formula; space group; method; remark; net magnetic moment μ [Bohr magnetons per atom]
LaPbO2F; Pnma; r2SCAN+rVV10; -; 0.00
Ru2Se3Br; R-3; DFT-r2SCAN; -; 0.00
CaNiIn3; Pnma; DFT-r2SCAN; -; 0.00
Mn2CaSbN; Cmcm; DFT-r2SCAN; -; 0.00
double perovskite calcium magnesium tungstate; -; r2SCAN+U; -; 0.00
dirubidium pentafluoroaluminate (Rb2AlF5); P4/mmm; DFT-HSE06; -; 0.00
Li4Mg2Os2O9; C2/m; DFT-r2SCAN; -; 0.00
SrTh2O6; P6_3/mmc; DFT-r2SCAN; -; 0.00
ordered K2OsTa0.5Nb0.5O6; I4_1/amd; r2SCAN+rVV10; -; 0.00
Be2Os(CN)6; P-31m; DFT-r2SCAN; -; 0.00
Mn2Li3CAs2; C2/m; DFT-r2SCAN; -; 0.00
CuLiF4; P2_12_12; DFT-r2SCAN; -; 0.00
BeNa2B2O5; Fdd2; DFT-r2SCAN; -; 0.00
strontium dihydroxide (Sr(OH)2); Imm2; r2SCAN+rVV10; -; 0.00
Al3Co5W2; R-3m; DFT-r2SCAN; -; 0.60
potassium hexafluororhodate(IV) (K2RhF6); P-3m1; DFT-r2SCAN; -; 0.00
MoVO2F4; I4/m; r2SCAN+rVV10; -; 0.00
Tc2OsSr2NaO9; P-3; DFT-r2SCAN; -; 0.00
AlScAg2O4; C2/c; DFT-PBE; -; 0.00
H4SeO3Cl2; P1; r2SCAN+D4; -; 0.00
Mo5SiP2; I4/mcm; DFT-PBE; -; 0.00
Pd3GdB; Pm-3m; DFT-r2SCAN; the magnetic order is undecided; 0.00
Rb2LiInF6; Fm-3m; DFT-r2SCAN; -; 0.00
half-Heusler yttrium platinum bismuth; -; DFT-r2SCAN; -; 0.00